DFT results

[PBE] Li2CuN in P3m1, +4.5% uniaxial strain along [11-20]: N(E) within ~0.2 eV of EF = 0.092 states/eV per atom, elastic strain energy = 6.070 meV/atom, longitudinal stress in uniaxial tension (+) or compression (−) = 3.642 GPa
[PBE] BrNZn2, sheet, on the lattice of Zn2NCl: calculated electronic band gap = 0.57 eV
[PBE] tetragonal GeRuTa in P4/nmm, No. 129: cell volume per atom = 16.2 Å³/atom
[PBE] monoclinic GeO4Zr in Pc, No. 7: calculated electronic band gap = 3.63 eV
[PBE] beta-NOTa in P2_1/c, No. 14, -3.6% uniaxial strain along [001], other dimensions held: frequency of the lowest Γ-point optical mode (negative values denote imaginary frequencies) = 127.1 cm^-1
[MACE-MPA-0 (machine-learned potential)] B2 TaW: E − E(Amm2) = -33.02 meV/atom
[PBE] hexagonal FeO3SSc2 in P-6m2, No. 187 (remark: doubtful): N(E) within ~0.2 eV of EF = 0.122 states/eV per atom, electron spin polarization in an energy window around EF = -34.25 %
[r²SCAN+D3(BJ)] trigonal ordered GaTe0.5Se0.5 in P3m1, No. 156: directionally averaged hole effective mass (harmonic mean) = 0.190 m_0
[PBEsol] hexagonal N6Nb4TaV in P-6, No. 174, +2% uniaxial strain along [1-100]: N(E) within ~0.4 eV of EF = 0.217 states/eV per atom, elastic strain energy = 5.270 meV/atom, longitudinal stress in uniaxial tension (+) or compression (−) = 7.872 GPa
[PBE] Nb2C in P-3m1: N(E) within ~0.2 eV of EF = 0.446 states/eV per atom
[WC] Ti2CN in P4/mmm, on the lattice of Zr2CN: N(E) within ~0.2 eV of EF = 0.447 states/eV per atom, average vF = 4.602 10⁵ m/s
[r2SCAN] hexagonal HfN2W in P-6, No. 174: cell parameter a = 5.231 Å, c lattice constant = 5.827 Å, mass density = 14.08 g/cc, mean NN distance = 2.091 Å, minimum distance from W to its nearest neighbors = 2.009 Å, maximum distance from W to its first-shell neighbors = 2.149 Å
[PBE] monoclinic LaSi4Zr3 in Pm, No. 6, -1.5% biaxial strain in the (001) plane: calculated electronic band gap = 0.00 eV
[PET-OMAD-S (machine-learned potential)] rhombohedral ordered AlP0.875As0.125 in R3m, No. 160: C44 = 37.20 GPa, Poisson's ratio (Voigt–Reuss–Hill average) = 0.278, empirically estimated Vickers hardness = 6.359 GPa, longitudinal wave velocity of the polycrystalline aggregate = 7.348 km s⁻¹, vt (polycrystal) = 4.073 km s⁻¹, elastic-constant Debye temperature TD = 491.5 K
[PBEsol] ReS4W, sheet, +2% uniaxial strain along a shortest lattice vector, other dimensions held: N(E) within ~0.2 eV of EF = 0.560 states/eV per atom, elastic strain energy = 3.185 meV/atom, in-plane uniaxial stress (+ tensile, − compressive) = 1.573 N/m
[PBE+D3(BJ)] trigonal Nb3ReS4Se4 in P3m1, No. 156, at 4 GPa: cell parameter a = 3.284 Å, c lattice constant = 23.39 Å, mass density = 6.911 g/cc, mean NN distance = 2.480 Å, mean distance between the niobium site and the 6 closest atoms = 2.505 Å
[LDA] InGa3Se2S2 in P3m1, +3.6% biaxial strain in the (10-10) plane: calculated electronic band gap = 0.53 eV
[PBEsol] tetragonal Al3Cu in I4/mmm, No. 139: N(E) within ~0.2 eV of EF = 0.345 states/eV per atom, average vF = 12.73 10⁵ m/s
[LDA] orthorhombic Cd2MgSSe2 in Imm2, No. 44 (remark: doubtful): directionally averaged hole effective mass (harmonic mean) = 0.274 m_0
[PET-OMat-S (machine-learned potential)] rhombohedral C5Si4Ta in R3m, No. 160: cell volume per atom = 11.2 Å³/atom
[LDA] Cd5ZnO6 in P-3m1, at 20 GPa: cell volume per atom = 10.8 Å³/atom
[rev-vdW-DF2] orthorhombic GeO6Si2 in C222, No. 21 (remark: doubtful: it includes the strain energy of another functional's geometry): heat of formation = -2.49 eV per atom
[WC] tetragonal CoSi2TaZr in I-4m2, No. 119: net spin moment = 0.33 Bohr magnetons per atom
[GW (G₀W₀@PBE)] tetragonal Bi2ClO4Y in P4/mmm, No. 123: calculated min. direct gap = 2.439 eV
[r2SCAN] orthorhombic NbSi4V2W in Pmm2, No. 25, on the lattice of NbZrV2Si4: N(E) within ~0.2 eV of EF = 0.657 states/eV per atom
[SevenNet-l3i5 (machine-learned potential)] rhombohedral CSiTaV in R3m, No. 160: frequency of the lowest Γ-point optical mode (negative values denote imaginary frequencies) = 144.7 cm^-1
[PET-OMAD-S+D3(BJ) (machine-learned potential)] tetragonal lutetium orthotantalate (LuTaO4) in P-4m2, No. 115, at 15 GPa (remark: doubtful): frequency of the lowest Γ-point optical mode (negative values denote imaginary frequencies) = 107.5 cm^-1
[MACE-MPA-0 (machine-learned potential)] orthorhombic ordered GeZr0.5Ti0.5O3 in Pmm2, No. 25: heat of formation = -2.33 eV per atom
[WC] hexagonal aluminium nitride (AlN) in P6_3/mmc, No. 194: directionally averaged hole effective mass (harmonic mean) = 1.922 m_0
[PBE] rhombohedral PbS2Zn in R3m, No. 160 (remark: doubtful: it includes the strain energy of another functional's geometry): heat of formation = -0.49 eV per atom
[PET-OMAD-S (machine-learned potential)] rhombohedral BIr3Li3Zr2 in R3m, No. 160, -2.25% uniaxial strain along [0001]: elastic strain energy = 4.205 meV/atom, longitudinal stress in uniaxial tension (+) or compression (−) = -4.407 GPa
[revPBE] titanium(IV) selenide (TiSe2), sheet, -0.5% biaxial strain in its plane: N(E) within ~0.2 eV of EF = 0.249 states/eV per atom, elastic strain energy = 0.528 meV/atom, avg. in-plane σ2D (tension > 0) = -0.421 N/m